WC predicts that HfN (space group P6₃/mmc, no. 194) has a mean density of states in a window of roughly ±0.2 eV centred on EF of 0.392 states/eV per atom and an average Fermi velocity of 4.896 10⁵ m/s.
GGA-PBE predicts that Co₂Ni₂Cu (space group R3m, no. 160) (+0.75% biaxial strain in the (0001) plane) has a mean density of states in a window of roughly ±0.2 eV centred on EF of 1.038 states/eV per atom, a spin polarization near EF of -68.18 % and a largest local spin magnetic moment μ_spin of 1.651 μ_B.
GGA-PBE gives TiWO₄ (space group Cmmm, no. 65) (-1.2% biaxial strain in the (001) plane) a mean density of states in a window of roughly ±0.2 eV centred on EF of 0.628 states/eV per atom, an energy difference ΔE with respect to the unstrained lattice of 4.056 meV atom⁻¹ and an average in-plane normal stress (+ tensile, − compressive) of -4.885 GPa.
GGA-PBEsol predicts that HfNbTi₂Si₄ (space group Pmmm, no. 47) (+2% biaxial strain in the (001) plane) has a mean density of states in a window of roughly ±0.2 eV centred on EF of 0.589 states/eV per atom, an energy difference ΔE with respect to the unstrained lattice of 5.422 meV atom⁻¹ and an average in-plane normal stress (+ tensile, − compressive) of 2.836 GPa.
LDA predicts that Sn₂AsI (space group Pmc2₁, no. 26) has a mean density of states in a window of roughly ±0.2 eV centred on EF of 0.215 states/eV per atom.
PBE+SOC predicts that L10 PtZn (space group P4/mmm, no. 123) (at 12 GPa) has a mean density of states in a window of roughly ±0.2 eV centred on EF of 0.213 states/eV per atom and an average Fermi velocity of 11.14 10⁵ m/s.
PW91 gives SnSi₂ (space group P6/mmm, no. 191) a mean density of states in a window of roughly ±0.2 eV centred on EF of 0.595 states/eV per atom, an average Fermi velocity of 9.983 10⁵ m/s and a total-energy difference E − E_I41/amd of 155.9 meV atom⁻¹.
LDA gives CoNiAl₂ (space group P4/mmm, no. 123) a mean density of states in a window of roughly ±0.2 eV centred on EF of 0.547 states/eV per atom and an average Fermi velocity of 3.951 10⁵ m/s.
GGA-PBEsol gives GaAl (space group C2/m, no. 12) (+2% biaxial strain in the (001) plane) (remark: doubtful: the k-mesh, or the interpolation on it, may be too coarse) a mean density of states in a window of roughly ±0.2 eV centred on EF of 0.385 states/eV per atom.
GGA-PBEsol predicts that Cu2CdSnO4 (space group P-3m1) (-1% uniaxial strain along [1-100]) (remark: doubtful) has a mean density of states in a window of roughly ±0.2 eV centred on EF of 0.421 states/eV per atom and an energy difference ΔE with respect to the unstrained lattice of 0.467 meV atom⁻¹.
PBE+D3(BJ) gives ReSSe (space group P6₃mc, no. 186) a mean density of states in a window of roughly ±0.2 eV centred on EF of 0.720 states/eV per atom, a modulus of rigidity (Hill average) of 34.35 GPa, a VRH Young's modulus of 85.62 GPa, a C11 of 145.2 GPa, a C12 of 9.99 GPa and a C13 of 37.02 GPa.
WC gives HfTiN₂ (space group P4/mmm, no. 123) a mean density of states in a window of roughly ±0.2 eV centred on EF of 0.393 states/eV per atom and an average Fermi velocity of 7.648 10⁵ m/s.
r²SCAN+rVV10 gives LaYCo4P4 (space group C2/m) (no spin) a mean density of states in a window of roughly ±0.2 eV centred on EF of 1.197 states/eV per atom.
GGA-PBE predicts that Pd₂Cu₃ (space group P4/mmm, no. 123) (remark: doubtful) has a mean density of states in a window of roughly ±0.2 eV centred on EF of 0.396 states/eV per atom.
GGA-PBEsol gives AsTe (space group Fm-3m, no. 225) (+2.4% uniaxial strain along [111], other dimensions held) (remark: doubtful) a mean density of states in a window of roughly ±0.2 eV centred on EF of 0.557 states/eV per atom and an average Fermi velocity of 14.53 10⁵ m/s.
GGA-PBEsol predicts that Sr₂RuSnO₆ (space group C2/m, no. 12) (+0.5% uniaxial strain along [100]) has a mean density of states in a window of roughly ±0.2 eV centred on EF of 0.490 states/eV per atom, a spin polarization near EF of -99.24 %, a largest local spin magnetic moment μ_spin of 1.371 μ_B, an energy difference ΔE with respect to the unstrained lattice of 0.155 meV atom⁻¹ and a σ (uniaxial, tension positive) of 0.888 GPa.
AM05 predicts that ZnGeSb₂ (space group R3m, no. 160) has a mean density of states in a window of roughly ±0.2 eV centred on EF of 0.235 states/eV per atom and an average Fermi velocity of 4.984 10⁵ m/s.
WC gives ZrMoN₂ (space group P-6m2, no. 187) (at 5 GPa) a mean density of states in a window of roughly ±0.2 eV centred on EF of 0.521 states/eV per atom and an average Fermi velocity of 2.750 10⁵ m/s.
GGA-PBE gives Sn₃Ge₅C₂ (space group Imm2, no. 44) (-1.5% biaxial strain in the (001) plane) (remark: doubtful: the k-mesh, or the interpolation on it, may be too coarse) a mean density of states in a window of roughly ±0.2 eV centred on EF of 0.167 states/eV per atom.
rev-vdW-DF2 gives GeSi₂C₂ (space group R3m, no. 160) (at 4.5 GPa) a mean density of states in a window of roughly ±0.2 eV centred on EF of 0.208 states/eV per atom.
GGA-PBEsol predicts that SnWS₂Se₂ (space group P2/m, no. 10) has a mean density of states in a window of roughly ±0.2 eV centred on EF of 0.398 states/eV per atom.
SCAN predicts that CuFeOTe (space group P4/nmm, no. 129) has a mean density of states in a window of roughly ±0.2 eV centred on EF of 0.642 states/eV per atom, a spin polarization near EF of -53.29 % and a largest local spin magnetic moment μ_spin of 3.712 μ_B.
GGA-PBE gives TiNbFe₄ (space group F-43m, no. 216) a mean density of states in a window of roughly ±0.2 eV centred on EF of 1.309 states/eV per atom, a spin polarization near EF of -22.30 % and a largest local spin magnetic moment μ_spin of 1.606 μ_B.
WC gives CoSi₂ (space group I4/mmm, no. 139) (at 4 GPa) a mean density of states in a window of roughly ±0.2 eV centred on EF of 0.326 states/eV per atom and an average Fermi velocity of 6.145 10⁵ m/s.